First-principles data

[r²SCAN] Mg7In3 (C2/m, No. 12): orbital-resolved DOS at E_F for In 5s (eV⁻¹ per In atom) = 0.073, orbital-resolved DOS at E_F for In 5p (eV⁻¹ per In atom) = 0.55
[r2SCAN+U] NiSbO(PO4)2 (Pnma): principal EFG component V_zz at the Ni site = -4.03 ×10²¹ V/m², (V_xx − V_yy)/V_zz at the Ni site = 0.44, Ni quadrupolar coupling magnitude = 15.8 MHz, highest Ni NQR frequency = 8.15 MHz, principal EFG component V_zz at the Sb site = -13.1 ×10²¹ V/m², (V_xx − V_yy)/V_zz at the Sb site = 0.20
[r2SCAN+rVV10] Ca3LaNi2 (C2/m, No. 12): plasma frequency ω_p = 2.07 eV, root-mean-square Fermi velocity = 2.35 ×10⁵ m/s, interconnect figure of merit ρλ = 30.1 ×10⁻¹⁶ Ω m², lowest Drude plasma frequency = 1.86 eV, maximum plasma energy ħω_p = 2.20 eV, resistivity scaling figure of merit ρλ for the best axis = 27.2 ×10⁻¹⁶ Ω m²
[r²SCAN] Ba3ScTa2O9 (P-3m1, No. 164): shear modulus = 99.1 GPa, Young's modulus = 249 GPa, Poisson's coefficient ν = 0.26, crystallographic density D_x = 7.67 g/cm³, bulk modulus = 170 GPa, universal anisotropic index = 0.04